1. Ba1 Se2 Sr3 Te2(112̄0) slab (R3̄m, #166): DFT-r2SCAN surface energy 0.51 J/m2
2. barium tin ruthenium oxide (Ba₃Sn₂RuO₉) (P4/mmm, #123), (112) face: DFT-r2SCAN surface energy 1.17 J/m2